First-principles data

| formula | case | method | remark | enthalpy of mixing from the two-dimensional end members BiSbI6 and BiSbBr6 of the same structure type [meV/atom] |
|---|---|---|---|---|
| BiSbI2Br4 | nanosheet | DFT (PBE) | doubtful: the cell and its end members may not have kept one structure | 1.204 |
| BiSbI5Br | sheet | PET-OMAD-S+D3(BJ) (machine-learned potential) | doubtful: the cell and its end members may not have kept one structure | 0.933 |